Relaxed structures from a DFT study of interstitial H near the interface of SiO2 on 4H-SiC(1-100)

They can include metastable forms and reference structures, such as a clean host or a free molecule. Learned potentials proposed many of the starting structures, and made any amorphous part.

A periodic cell (C160H9O138Si224, charge -1), relaxed in HSE06:
531
Lattice="12.3112 10.0772 0 -12.3112 10.0772 0 -0.1149 0.7693 25.09" pbc="T T T"
C -7.707 7.194 0.137
Si -4.681 5.165 0.194
Si 4.515 5.289 0.226
C -4.537 7.075 0.182
H -9.284 10.039 0.172
H 3.027 10.011 0.206
Si -4.714 15.288 0.193
Si 4.522 15.358 0.174
C 1.466 17.266 0.198
Si 1.472 5.292 0.336
C 7.622 7.084 0.35
C 1.473 7.18 0.278
C 4.571 7.189 0.256
Si -1.606 15.236 0.314
Si 1.46 15.376 0.297
C -1.687 17.124 0.278
Si -1.569 5.144 0.382
C -1.57 7.036 0.398
Si -6.148 7.774 1.039
Si 3.015 2.788 1.134
C -3.167 4.536 1.148
Si -9.273 7.765 1.102
Si 3.012 12.867 1.123
C -3.183 14.636 1.136
C -6.25 14.655 1.077
C 6.07 14.653 1.052
Si -0.096 17.839 1.097
Si -0.03 2.647 1.169
Si -3.141 2.687 1.239
C -0.019 4.533 1.197
C 3.017 4.674 1.217
Si 9.138 7.746 1.194
Si -3.103 7.76 1.206
Si -0.04 7.759 1.216
Si 3.031 7.76 1.182
Si 6.106 7.754 1.182
C -9.28 9.632 1.192
C -0.09 9.64 1.221
C 3.024 9.631 1.236
C 6.141 9.646 1.221
C 9.175 9.647 1.209
C -6.151 9.656 1.167
C -3.127 9.656 1.2
Si -0.037 12.739 1.161
Si -6.227 12.777 1.151
Si -3.144 12.792 1.235
Si 6.087 12.761 1.151
C -0.041 14.631 1.155
C 3.019 14.763 1.177
C -0.099 19.718 1.184
C 1.515 2.082 2.035
Si -10.83 10.266 2.034
Si -7.73 10.28 2.022
C -7.773 12.177 2.014
C 1.51 12.176 2.035
C 4.533 12.184 2.014
C -1.581 2.077 2.082
Si -4.656 10.272 2.099
Si -1.601 10.271 2.112
Si 1.482 10.279 2.062
Si 4.572 10.283 2.055
Si 7.649 10.264 2.116
Si 10.706 10.258 2.103
C -4.69 12.166 2.078
C -1.584 12.167 2.081
C 7.62 12.162 2.086
C -6.171 7.117 2.844
Si -6.211 5.218 2.872
Si -3.142 5.21 2.926
Si 6.091 5.219 2.901
Si -3.149 15.299 2.917
Si -0.054 15.286 2.927
Si 3.028 15.333 2.939
C -0.066 17.185 2.888
C 3.036 17.22 2.898
Si -0.038 5.2 2.966
Si 3.028 5.25 2.975
C -3.115 7.108 2.956
C -0.038 7.101 2.972
C 3.027 7.137 2.967
C 6.097 7.115 2.955
C -3.136 17.192 2.963
Si -1.583 2.702 3.839
Si 1.499 2.703 3.819
C -4.681 4.595 3.808
C -1.596 4.59 3.827
C 4.567 4.595 3.826
Si -4.66 7.736 3.811
Si -1.578 7.734 3.848
Si 7.641 7.735 3.843
Si -7.723 7.753 3.768
Si 4.569 7.753 3.839
C -10.828 9.633 3.813
C -7.729 9.64 3.802
C 1.483 9.641 3.842
C 4.572 9.645 3.837
Si -7.755 12.785 3.804
Si -4.672 12.787 3.835
Si -1.584 12.788 3.838
Si 1.496 12.793 3.815
Si 4.554 12.792 3.801
Si 7.638 12.784 3.838
C -4.679 14.673 3.814
C -1.598 14.674 3.815
C 1.491 14.683 3.831
C 4.57 14.683 3.801
Si -1.589 17.81 3.822
Si 1.483 17.824 3.789
C 1.496 4.592 3.861
Si 1.494 7.75 3.853
C -4.655 9.624 3.853
C -1.589 9.624 3.867
C 7.653 9.625 3.872
C 10.723 9.621 3.859
Si -0.045 0.183 4.719
C -0.043 2.08 4.713
Si -9.279 10.258 4.691
Si -6.2 10.264 4.707
Si -3.121 10.262 4.74
Si -0.047 10.267 4.733
Si 3.028 10.268 4.716
Si 6.108 10.266 4.723
Si 9.192 10.259 4.741
C -9.282 12.153 4.702
C -6.212 12.157 4.694
C -3.123 12.159 4.722
C -0.044 12.164 4.713
C 3.025 12.165 4.703
C 6.095 12.161 4.696
C 9.188 12.157 4.723
Si -4.665 5.227 5.586
Si -1.586 5.226 5.602
Si 1.492 5.226 5.629
Si 4.574 5.227 5.598
C -7.726 7.126 5.56
C -4.656 7.119 5.589
C -1.578 7.116 5.62
C 1.496 7.121 5.633
C 4.574 7.123 5.615
C 7.656 7.118 5.616
Si -4.662 15.304 5.593
Si -1.585 15.305 5.591
Si 1.489 15.307 5.605
Si 4.575 15.307 5.576
C -1.576 17.195 5.603
C 1.493 17.201 5.584
Si -0.047 2.706 6.483
Si 3.029 2.703 6.471
C -3.12 4.596 6.483
C -0.057 4.596 6.505
C 3.039 4.594 6.505
Si -6.191 7.746 6.466
Si -3.117 7.745 6.493
Si -0.046 7.744 6.515
Si 3.04 7.743 6.508
Si 6.12 7.745 6.491
C -9.277 9.63 6.472
C -6.192 9.633 6.479
C -3.109 9.633 6.509
C -0.044 9.633 6.508
C 3.03 9.634 6.495
C 6.118 9.634 6.494
C 9.205 9.632 6.51
Si -6.199 12.781 6.459
Si -3.112 12.785 6.492
Si -0.048 12.787 6.484
Si 3.027 12.787 6.471
Si 6.109 12.783 6.459
Si 9.197 12.783 6.492
C -6.202 14.669 6.472
C -3.115 14.673 6.484
C -0.054 14.676 6.494
C 3.038 14.677 6.488
C 6.105 14.671 6.462
Si -3.111 17.82 6.494
Si -0.043 17.82 6.491
Si 3.043 17.819 6.465
C -0.041 19.707 6.495
Si -7.734 10.259 7.347
C -7.735 12.154 7.324
C 4.573 12.157 7.326
C -1.572 2.088 7.396
C 1.484 2.079 7.356
Si -10.816 10.261 7.369
Si -4.651 10.265 7.369
Si -1.571 10.268 7.402
Si 1.493 10.265 7.385
Si 4.576 10.261 7.362
Si 7.663 10.264 7.374
Si 10.743 10.266 7.395
C -4.658 12.157 7.351
C -1.571 12.167 7.399
C 1.483 12.159 7.36
C 7.652 12.158 7.35
C -6.176 7.117 8.236
Si -6.196 15.302 8.237
Si 6.112 15.303 8.227
Si -3.111 5.229 8.26
Si -0.059 5.226 8.284
Si 3.045 5.223 8.288
C -3.109 7.122 8.269
C -0.047 7.119 8.298
C 3.051 7.117 8.29
C 6.137 7.117 8.258
Si -3.107 15.306 8.261
Si -0.058 15.304 8.276
Si 3.043 15.301 8.274
C -3.103 17.199 8.271
C -0.044 17.196 8.279
C 3.052 17.195 8.257
Si 1.478 2.697 9.123
C -4.665 4.596 9.089
Si -7.698 7.732 9.132
Si -4.645 7.749 9.146
C -10.816 9.63 9.149
C -7.722 9.616 9.113
C -4.636 9.634 9.141
C 4.588 9.616 9.128
C 7.678 9.634 9.145
Si -7.726 12.782 9.075
Si -4.654 12.785 9.117
Si 1.478 12.775 9.127
Si 4.582 12.782 9.077
Si 7.656 12.785 9.115
C -4.659 14.672 9.094
C 1.48 14.665 9.145
Si 1.506 17.82 9.143
Si -1.566 2.713 9.182
C -1.592 4.605 9.209
C 1.48 4.588 9.151
C 4.602 4.594 9.168
Si -1.589 7.75 9.187
Si 1.504 7.743 9.164
Si 4.615 7.732 9.154
Si 7.672 7.748 9.154
C -1.558 9.639 9.183
C 1.493 9.63 9.164
C 10.755 9.637 9.175
Si -1.565 12.79 9.186
C -1.588 14.682 9.21
C 4.598 14.672 9.16
Si -1.583 17.825 9.181
C -9.267 12.125 9.904
C -6.208 12.147 9.948
C 3.043 12.122 9.909
C 6.103 12.147 9.948
Si -9.257 10.228 9.998
Si 3.053 10.226 10.014
Si -6.189 10.264 9.984
Si -3.099 10.274 10.045
Si 6.125 10.264 9.991
Si 9.215 10.274 10.043
C -3.122 12.156 10.015
C 9.189 12.156 10.011
C -0.02 2.097 10.105
Si -0.024 10.271 10.097
C -0.02 12.175 10.113
Si -0.025 20.348 10.082
Si -4.666 5.235 10.833
Si -4.663 15.312 10.838
Si 1.479 5.236 10.916
C -7.648 7.113 10.919
C -4.634 7.134 10.929
C 1.515 7.126 10.939
C 4.666 7.114 10.939
C 7.683 7.134 10.935
Si 1.476 15.311 10.911
C 1.515 17.202 10.92
Si 4.648 5.22 10.978
Si -1.597 5.257 11.012
C -1.604 7.151 10.992
Si -1.595 15.333 11.016
Si 4.643 15.296 10.97
C -1.599 17.227 10.988
Si -9.278 12.779 11.6
Si 3.03 12.77 11.607
C 3.032 4.591 11.737
C -6.174 9.678 11.749
Si -6.244 12.753 11.698
Si 6.067 12.754 11.698
C 3.028 14.661 11.731
C -3.192 4.563 11.767
Si 3.11 7.696 11.781
Si -6.138 7.805 11.824
Si -0.033 7.762 11.812
Si 6.181 7.806 11.834
C -9.236 9.568 11.778
C 3.077 9.568 11.797
C -3.088 9.697 11.835
C 6.142 9.68 11.755
C 9.227 9.698 11.833
Si -3.103 12.761 11.785
Si 9.208 12.762 11.78
C -6.103 14.625 11.846
C -3.191 14.64 11.775
C 6.206 14.627 11.842
Si -0.03 17.839 11.802
Si 3.107 17.773 11.758
Si -0.014 2.753 11.92
C -0.048 4.648 11.92
Si -3.14 7.82 11.866
C -0.01 9.625 11.899
Si -0.012 12.825 11.931
C -0.048 14.724 11.929
Si -3.134 17.899 11.868
C -0.014 19.704 11.881
C 1.617 2.054 12.648
Si -7.72 10.281 12.633
Si 4.598 10.281 12.645
C -7.797 12.17 12.57
C -4.71 12.198 12.623
C 4.516 12.17 12.572
C 7.603 12.2 12.62
C -1.578 2.089 12.705
Si -10.733 10.225 12.683
Si 1.585 10.207 12.726
Si -4.664 10.332 12.66
Si 7.653 10.334 12.662
C 1.618 12.119 12.669
C -1.58 12.162 12.713
Si -1.544 10.29 12.797
Si 10.769 10.295 12.792
O -3.612 4.942 13.118
O -3.613 15.017 13.127
O 3.275 6.93 13.238
O 3.277 17.001 13.208
O -0.081 7.099 13.308
O -0.071 17.18 13.301
Si 2.99 5.336 13.444
Si 2.987 15.412 13.432
O -5.923 7.511 13.454
O 6.399 7.513 13.46
O -3.34 7.567 13.495
Si -5.154 14.522 13.507
Si 7.162 14.523 13.5
O -3.33 17.648 13.497
Si 0.083 5.505 13.605
Si 0.081 15.588 13.616
H -1.648 2.481 13.728
H -1.652 12.554 13.736
O 2.131 2.526 13.928
O 2.137 12.611 13.938
O -4.997 12.91 13.86
O 7.317 12.914 13.857
H -7.68 9.83 14.038
H 4.645 9.836 14.051
Si -8.539 12.856 14.108
Si 3.78 12.864 14.108
O 1.564 5.245 14.178
O -10.54 9.732 14.213
O -4.702 9.729 14.175
O 1.801 9.676 14.249
O 7.622 9.732 14.176
O 1.566 15.327 14.18
O 4.007 4.402 14.304
Si -4.648 8.103 14.328
Si 7.673 8.106 14.334
O 4.013 14.49 14.295
O -1.457 9.83 14.368
O 10.857 9.849 14.368
O -5.638 5.128 14.84
O -0.912 5.09 14.799
O -5.667 15.199 14.839
O -0.913 15.188 14.822
O -8.072 12.161 15.461
O 4.251 12.174 15.459
Si -10.494 9.01 15.657
Si 1.832 8.991 15.725
O 2.848 17.828 15.724
O 2.83 7.711 15.9
O -4.623 7.832 15.921
O 7.696 7.835 15.924
Si -1.077 9.411 15.895
O 0.294 18.618 15.943
Si -1.079 19.484 15.89
O 0.29 8.539 15.977
O -1.226 3.077 16.403
Si -0.925 4.667 16.358
O -7.168 6.428 16.435
O -1.234 13.168 16.432
Si -0.932 14.757 16.384
Si -6.15 15.245 16.378
Si 6.166 15.249 16.369
O 5.148 6.423 16.469
O -2.306 8.658 16.588
O -2.278 18.68 16.569
Si -8.26 7.539 16.804
O -9.97 10.092 16.753
O 2.354 10.103 16.791
O -0.774 10.696 16.803
O 11.521 10.677 16.831
Si 4.097 7.548 16.935
Si -8.057 12.917 16.895
Si 4.253 12.928 16.893
O -6.772 13.863 16.944
O 5.532 13.883 16.94
O 3 13.935 17.048
O 3.006 3.851 17.054
O 0.501 4.908 17.123
O -2.127 5.427 17.096
O -7.624 9.038 17.052
O 4.713 9.069 17.065
O 0.505 14.998 17.126
O -4.82 5.257 17.237
Si -3.752 8.341 17.231
Si 8.578 8.342 17.231
O -4.803 15.318 17.209
O -2.12 15.493 17.163
Si -0.56 2.038 17.447
Si -0.566 12.114 17.462
O 0.999 2.404 17.663
Si -8.652 10.149 17.707
Si 3.686 10.165 17.744
O 0.986 12.494 17.687
Si 1.593 3.907 17.811
Si 1.591 13.991 17.811
O 7.949 9.668 17.944
O -8.074 11.65 17.907
O 4.251 11.679 17.911
Si -3.456 5.523 18.009
O -4.46 9.616 17.983
Si -3.478 15.594 18.04
O 3.335 17.193 18.197
O -3.583 7.13 18.324
O -3.595 17.207 18.331
O 3.567 7.153 18.407
O -1.199 2.245 18.906
O -1.221 12.245 18.922
O -3.365 4.391 19.17
O -9.008 9.583 19.184
O 3.359 9.649 19.23
O -3.445 14.442 19.195
O 1.905 4.304 19.34
O 1.897 14.382 19.343
Si -8.791 8.008 19.538
Si -4.189 10.181 19.514
Si 8.185 10.213 19.498
O -2.614 9.781 19.626
O 9.784 9.833 19.599
Si 3.655 8.117 19.737
O -4.357 11.825 19.77
O 8.04 11.885 19.752
O -7.27 7.781 20.007
O -0.072 18.444 19.97
O -0.419 8.254 20.309
Si -3.742 13.291 20.336
Si 8.657 13.329 20.322
O 5.089 8.017 20.391
O 7.18 9.381 20.436
Si -0.924 2.226 20.505
O -5.156 9.304 20.526
Si -0.985 12.282 20.524
Si -1.267 19.456 20.503
O 2.311 7.722 20.569
O 2.417 17.623 20.591
Si -1.507 9.395 20.739
Si 1.311 4.4 20.84
Si 1.265 14.466 20.827
O 11.736 10.786 20.948
O 0.515 15.907 20.933
O 0.266 3.184 21.006
O 0.563 5.832 20.97
Si 0.806 7.436 21.049
O 0.214 13.25 20.989
Si 0.845 17.499 20.952
O -2.302 2.815 21.105
Si -6.095 8.066 21.066
O -0.705 10.775 21.055
O -2.371 12.87 21.091
O 6.886 6.487 21.212
O -5.301 6.671 21.288
Si 6.522 8.116 21.392
O -4.573 14.101 21.484
O 7.871 14.246 21.452
O -1.886 18.581 21.652
O 2.502 4.19 21.95
O -2.484 8.926 21.934
O 2.46 14.248 21.932
Si -4.514 15.609 22.144
Si -4.44 5.625 22.188
O -3.001 16.255 22.222
O -3.007 6.408 22.387
O -6.85 8.346 22.466
O 7.933 8.345 22.501
O 0.678 18.029 22.469
O 0.67 7.911 22.581
Si -2.902 17.848 22.624
O 5.542 8.233 22.736
Si -2.865 7.884 23.074
O -9.369 9.032 23.133
O 2.95 8.972 23.204
Si 2.758 4.534 23.509
Si 2.741 14.592 23.486
Si -7.826 8.936 23.59
Si 1.405 18.892 23.606
O -4.958 5.446 23.726
Si 1.417 8.794 23.686
Si 4.489 8.895 23.695
O -11.577 10.31 23.683
O 0.763 10.301 23.724
O -7.312 10.488 23.73
O -4.951 15.546 23.732
O 4.092 5.444 23.805
O 4.948 10.477 23.792
O 4.09 15.497 23.759
O 1.457 5.424 23.928
O -4.259 8.232 23.898
O -1.825 10.94 23.919
O 7.627 10.912 23.922
O 10.468 10.943 23.895
O -4.661 10.978 23.883
O 1.45 15.498 23.894
H -1.65 15.548 24.009
O -2.094 18.224 24.008
H -1.625 5.497 24.064
O -1.62 8.116 24.088
H 7.493 8.252 24.412
Si -0.357 1.048 24.563
O 2.856 3.278 24.578
Si -0.337 11.109 24.59
Si -6.135 11.203 24.567
Si 6.153 11.161 24.605
Si -3.243 11.29 24.626
Si 9.051 11.259 24.63
O 2.847 13.349 24.567
O -0.117 2.663 24.776
O -0.108 12.727 24.784
O -6.36 12.805 24.765
O 5.96 12.776 24.777
O -3.235 12.907 24.833
O 9.054 12.884 24.834
